Calculated properties

- SnP$_{2}$S$_{6}$ (R3), Mössbauer hyperfine parameters of 119Sn: r²SCAN+rVV10 δ$_{IS}$ (Sn, rel. to CaSnO$_{3}$ or SnO$_{2}$) 1.28 mm/s, Sn quadrupole splitting 0.13 mm/s, V$_{zz}$ at the Sn nucleus -1.59 ×10²¹ V/m², (V$_{xx}$ − V$_{yy}$)/V$_{zz}$ at the Sn site 0.00